Calculated properties

| Crystal | Space group | Functional | Result |
|---|---|---|---|
| FeAlO$_3$ | R-3 | r2SCAN+U | bulk elastic modulus 233 GPa |
| Ba$_2$PtCu | Amm2 | DFT (r2SCAN) | volume 30.7 Å3/atom |
| Nb3GeN | Cmcm | DFT (r2SCAN) | volume 14.5 Å3/atom |
| CuRh2O4 | I41/amd | hybrid DFT (HSE06) | calculated minimum direct energy gap 1.56 eV; D$_{calc}$ 7.36 g/cm3; decomposition energy (negative if stable) -16 meV/atom |